Compound, System, Functional, Remark, Result
a-InGaZnO (In:Ga:Zn = 1:2:1), "Ga atom (bonded to 4 O at 1.82 to 1.89 Å), pristine structure from quench run 5", HSE06 on r2SCAN geometries, such values missed their lab check; a learned potential made the glass, quadrupole coupling C_Q of ⁷¹Ga 20.5 MHz
Ga2O3 in the amorphous phase, "Ga atom (bonded to 5 O; 2.44 Å from the defect) at an O vacancy holding two H (charge +2; as one H on metal and a hydroxyl; the missing O was bonded to 3 Ga; nearest metals Ga at 1.9 Å, Ga at 2.3 Å, Ga at 2.5 Å, Ga at 2.7 Å and Ga at 2.9 Å)", r²SCAN, such values missed their lab check; a learned potential made the glass, quadrupole coupling C_Q of ⁷¹Ga -5.6 MHz; field-gradient asymmetry η 0.82
amorphous GaZnO_x (Ga/Zn = 2/1), "Ga atom (neighbours O at 1.84, 1.89 and 1.89 Å; H at 1.56 Å; nearest metal Zn at 3.15 Å; 1.56 Å from the defect) at an O vacancy holding two H (charge 0; as two H on metals; the missing O was bonded to 2 Ga and 1 Zn; nearest metals Ga at 2.0 Å, Zn at 2.0 Å, Ga at 2.3 Å, Ga at 3.2 Å and Ga at 3.2 Å)", HSE06 on r2SCAN geometries, such values missed their lab check; a learned potential made the glass, quadrupole coupling C_Q of ⁷¹Ga -19.8 MHz; field-gradient asymmetry η 0.56
amorphous GaZnO_x (Ga/Zn = 5/1), "Ga atom (bonded to 4 O at 1.85 to 1.89 Å), pristine structure from quench run 6", HSE06 on r2SCAN geometries, "such values missed their lab check; a learned potential made the glass; the sign means little, as η is near 1", quadrupole coupling C_Q of ⁷¹Ga -16.1 MHz
amorphous GaZnO_x (Ga/Zn = 1/2), "Ga atom (bonded to 4 O; 3.70 Å from the defect) at an O vacancy (charge 0; the missing O was bonded to 1 Ga and 3 Zn; nearest metals Zn at 1.7 Å, Zn at 1.8 Å, Zn at 1.9 Å, Ga at 3.0 Å and Zn at 3.2 Å)", r²SCAN, such values missed their lab check; a learned potential made the glass; includes a lasting rearrangement of the glass, quadrupole coupling C_Q of ⁷¹Ga 12.1 MHz; field-gradient asymmetry η 0.89
amorphous In-Ga oxide (In:Ga = 1:5), "Ga atom (bonded to 4 O at 1.81 to 1.91 Å), defect-free, quenched sample 6", HSE06 on r2SCAN geometries, such values missed their lab check; a learned potential made the glass, quadrupole coupling C_Q of ⁷¹Ga 27.5 MHz
amorphous InGaO_x (In/Ga = 2/1), "Ga atom (bonded to 4 O; 2.94 Å from the defect) at an O vacancy (charge +2; the missing O was bonded to 3 In; nearest metals In at 2.3 Å, In at 2.6 Å, Ga at 2.9 Å, In at 3.3 Å and Ga at 3.4 Å)", LAK on r2SCAN geometries, such values missed their lab check; a learned potential made the glass, quadrupole coupling C_Q of ⁷¹Ga 19.1 MHz
a-InGaZnO (In:Ga:Zn = 1:4:1), "Ga atom (bonded to 4 O; to 5 O without the defect; 3.96 Å from the defect) at an O vacancy holding one H (charge -1; as H on metal; the missing O was bonded to 1 In and 3 Ga; nearest metals Ga at 1.8 Å, Ga at 2.0 Å, In at 2.5 Å, Ga at 2.5 Å and Ga at 3.1 Å)", HSE06 on r2SCAN geometries, "such values missed their lab check; a learned potential made the glass; metals trap two of the electrons, and in HSE06 such forms are almost never as stable as charge +1", quadrupole coupling C_Q of ⁷¹Ga -17.6 MHz
amorphous Ga-Zn oxide (Ga:Zn = 1:1), "Ga atom (bonded to 4 O; 3.85 Å from the defect) at interstitial H (charge -1; as a hydroxyl; nearest metals Zn at 2.2 Å, Ga at 2.5 Å, Zn at 2.5 Å, Zn at 2.7 Å and Ga at 3.0 Å)", LAK on r2SCAN geometries, such values missed their lab check; a learned potential made the glass; metals trap two of the electrons, quadrupole coupling C_Q of ⁷¹Ga -14.2 MHz
amorphous InGaO_x (In/Ga = 1/2), "Ga atom (bonded to 4 O; 3.52 Å from the defect) at interstitial H (charge +1; as a hydroxyl; nearest metals Ga at 2.4 Å, In at 2.6 Å, In at 2.7 Å, In at 3.0 Å and Ga at 3.1 Å)", HSE06 on r2SCAN geometries, such values missed their lab check; a learned potential made the glass, quadrupole coupling C_Q of ⁷¹Ga -8.4 MHz
amorphous InGaZnO4 cooled from the melt at 3 K/ps, "Ga atom (bonded to 4 O; 3.06 Å from the defect) at an O vacancy with one H 3.4 Å away (charge -1; as H on metal; the missing O was bonded to 2 Ga and 2 Zn; the metals nearest to the vacant site are Zn at 1.3 Å, Zn at 1.6 Å, Ga at 2.3 Å, In at 2.8 Å and Ga at 3.2 Å)", LAK on r2SCAN geometries, "such values missed their lab check; a learned potential made the glass; it may ionize in a larger cell; metals trap two of the electrons, and in HSE06 such forms are almost never as stable as charge +1; the sign means little, as η is near 1", quadrupole coupling C_Q of ⁷¹Ga -6.5 MHz
amorphous In-Ga oxide (In:Ga = 1:1), "Ga atom (bonded to 4 O at 1.85 to 1.89 Å) (the lower in coupling of 2 such), defect-free, quenched sample 5", HSE06 on r2SCAN geometries, such values missed their lab check; a learned potential made the glass, quadrupole coupling C_Q of ⁷¹Ga -10.3 MHz